Simulation summary

Hg2Zn3SeTe4 (Imm2, #44), -1.5% biaxial strain in the (001) plane | Stillinger-Weber (force field) | strain energy per atom: 2.368 meV per atom | avg. in-plane stress (+ = tension): -0.856 GPa
Cu2In2S3Se (C2, #5), -0.5% uniaxial strain along [010] | PBEsol | strain energy per atom: 0.069 meV per atom | uniaxial tensile stress (negative in compression): -0.209 GPa
MnFeGe (P63/mmc, #194), +0.5% biaxial strain in the (0001) plane | CHGNet 0.3.0 (machine-learned potential) | strain energy per atom: 0.563 meV per atom | avg. in-plane stress (+ = tension): 1.472 GPa
CsRbSn2Br6 (P4/mmm), +2% biaxial strain in the (100) plane | PET-OMat-S+D3(BJ) (machine-learned potential) | strain energy per atom: 5.057 meV per atom | avg. in-plane stress (+ = tension): 0.984 GPa